Simulation summary

2H-WTe₂, +1.6% uniaxial strain along [0001] by r2SCAN+rVV10 → avg. transverse strain εT -0.094 %
trigonal CsK₂ScP₂O₈ in P-3m1, +2.4% uniaxial strain along [11-20] by r²SCAN → avg. transverse strain εT -0.768 %
trigonal SnGeSi₄ in P3m1, -1.6% uniaxial strain along [0001] by r²SCAN → avg. transverse strain εT 0.295 %
hexagonal MoN in P6₃/mmc, +0.5% uniaxial strain along [0001] by r²SCAN → avg. transverse strain εT -0.132 %
wurtzite BP in P63mc, -1.6% uniaxial strain along [0001] by r²SCAN → avg. transverse strain εT 0.069 %
trigonal In₅AlP₄Sb₂ in P3m1, +0.75% uniaxial strain along [1-100] by r²SCAN → avg. transverse strain εT -0.239 %
w-AlN, -0.5% uniaxial strain along [0001] by r²SCAN → avg. transverse strain εT 0.098 %
rhombohedral ordered NaMg₀.₅Hg₀.₅F₃ in R3, -0.5% uniaxial strain along [1-100] by r²SCAN → avg. transverse strain εT 0.199 %
hexagonal InSnSb in P6₃mc, +1.2% uniaxial strain along [0001] by r²SCAN → avg. transverse strain εT -0.362 %
rhombohedral Li₂HfCl₆ in R-3, -3% uniaxial strain along [11-20] by HSE06+D3 → avg. transverse strain εT 0.672 %
tetragonal AgCu₅ in P4/mmm, +0.75% uniaxial strain along [110] by r²SCAN → avg. transverse strain εT -0.309 %
alpha-BeO, +1.2% uniaxial strain along [1-100] by r²SCAN → avg. transverse strain εT -0.219 %
rhombohedral Mg₃N₂ in R-3c, +1% uniaxial strain along [0001] by r²SCAN → avg. transverse strain εT -0.178 %
trigonal Rh₃Zn₂Sb in P-3m1, +3% uniaxial strain along [11-20] by r²SCAN → avg. transverse strain εT -0.925 %
tetragonal Mg₂ZnO₃ in I4/mmm, -1.2% uniaxial strain along [110] by r²SCAN → avg. transverse strain εT 0.351 %
tetragonal ordered ZnS₀.₂₅Se₀.₅Te₀.₂₅ in I-42m, -1% uniaxial strain along [001] by r²SCAN → avg. transverse strain εT 0.371 %
hexagonal NaBrF₂ in P6₃/mmc, -0.5% uniaxial strain along [0001] by r²SCAN → avg. transverse strain εT 0.202 %
rhombohedral ordered In₀.₇₅Ga₀.₂₅P₀.₇₅Sb₀.₂₅ in R3m, +1.5% uniaxial strain along [1-100] by r²SCAN → avg. transverse strain εT -0.378 %
8H-SiC in P6₃mc, +3% uniaxial strain along [1-100] by r²SCAN → avg. transverse strain εT -0.381 %
trigonal ordered Sn₀.₂₅Ge₀.₇₅ in P3m1, -3% uniaxial strain along [11-20] by r²SCAN → avg. transverse strain εT 0.597 %
rhombohedral RbInO₂ in R-3m, -1.5% uniaxial strain along [0001] by r²SCAN → avg. transverse strain εT 0.293 %
rhombohedral SrCu in R-3m, -3% uniaxial strain along [0001] by r²SCAN → avg. transverse strain εT 0.466 %
trigonal Pb₂SnS₂Te in P-3m1, -1.2% uniaxial strain along [0001] by HSE06 → avg. transverse strain εT 0.402 %
hexagonal MoN₂ in P6₃/mmc, +1.2% uniaxial strain along [11-20] by r²SCAN → avg. transverse strain εT -0.262 %
D022 VNi₃, -0.8% uniaxial strain along [001] by r²SCAN → avg. transverse strain εT 0.280 %
palmierite-type Ba₃V₂O₈, +0.75% uniaxial strain along [1-100] by r²SCAN → avg. transverse strain εT -0.213 %
In2GaN3 in P-3m1, -0.75% uniaxial strain along [0001] by r²SCAN → avg. transverse strain εT 0.152 %
CdSnAsSb in R3m, +3% uniaxial strain along [0001] by r²SCAN → avg. transverse strain εT -0.465 %
trigonal Ga₂AlPSb₂ in P3m1, -0.75% uniaxial strain along [1-100] by r²SCAN → avg. transverse strain εT 0.175 %
LaAg2Al2 in I4/mmm, +2% uniaxial strain along [110] by r²SCAN → avg. transverse strain εT -0.670 %
trigonal As₅P₃ in P3m1, +3% uniaxial strain along [11-20] by r2SCAN+D3(BJ) → avg. transverse strain εT -0.850 %
HfSiO4 in I41/amd, +0.5% uniaxial strain along [001] by HSE06 → avg. transverse strain εT -0.153 %